DFT results

compound, symmetry, case, theory, remark, work function Φ [eV]
trigonal In2GaAs2Sb(10-10) slab, P-3m1, 13.6 Å thick, DFT (LDA), -, 4.72
tetragonal Sc2FeAg(110) slab, P4/mmm, 4.4 Å thick, DFT-r2SCAN, doubtful, 3.01
tetragonal Hf2Nb2Zn(110) slab, I4/mmm, 7.0 Å thick, vdW-DF2, -, 3.95
Nb4Ru5Ir, P-1, "(001) surface, 12.2 Å film", DFT (LDA), -, 3.99
Zr6CO2, -, "(10-10)-oriented slab, roughly 15 angstroms thick, using the ordered phase's crystallographic axes, outermost oxygen atoms replaced by selenium", DFT-HSE06, -, 3.59
rhombohedral PtPdNi2(11-20) slab, R-3m, 4.0 Å thick, DFT-PBEsol, -, 4.88
rhombohedral TaRh3(0001) slab, R-3m, 17.7 Å thick, DFT-HSE06, -, 4.66
FePt2Au, -, "(11-20)-oriented slab, ~8 Å thick, outermost Au replaced by Ag", DFT-PBEsol, -, 4.81
monoclinic W5Mo4(100) slab, C2/m, 14.1 Å thick, DFT-PBEsol, -, 4.15
orthorhombic PdAg2(001) slab, Pnma, 4.5 Å thick, BEEF-vdW, doubtful, 4.86
orthorhombic Sr3Bi2O(110) slab, Cmcm, 11.3 Å thick, DFT-HSE06, doubtful, 2.14
GdPdBi, F-43m, "(110) surface, 11.8 Å film", DFT-HSE06, -, 3.54